Cu3Mn4S8 [Cm] by HSE06 → computed Eg 0.00 eV
iridarsenite (IrAs₂) by HSE06 → computed Eg 1.31 eV; vs lab value: optical gap 1.0 eV (arsenopyrite type, powder, 298 K, approximate value, diffuse reflectance)
Tl₃Sc₂VS₆ [C2/m, no. 12] by HSE06 → computed Eg 1.03 eV
CuFe3(PO4)4 [Pm] by HSE06 → computed Eg 1.38 eV
NiPd₇Cu₄ [P1̄, no. 2] by r2SCAN → computed Eg 0.00 eV
Ag₂FeSn₃Se₈ [R3̄m, no. 166] by HSE06 → computed Eg 0.21 eV
Ba₂AuGa₃ [Fmmm, no. 69] by r2SCAN → computed Eg 0.00 eV
CaFe₂AsP [I4mm, no. 107] by r2SCAN → computed Eg 0.00 eV
Sc₂Mg₂Rh [I4/mmm, no. 139] by r2SCAN → computed Eg 0.00 eV
Er2V2O7 [Fd-3m] by HSE06 (remark: 4f levels left out) → computed Eg 2.07 eV
Rb3Pu2O7 [I4/mmm] by HSE06 → computed Eg 0.00 eV
NbNi3Se4 [P-43m] by HSE06 → computed Eg 1.65 eV